At the r2SCAN+U level, KPb2FeO6 (Pm) shows a calculated density of 5.65 g cm⁻³ and a formation energy ΔE$_{cp}$ relative to the most competing phases of 90 meV/atom.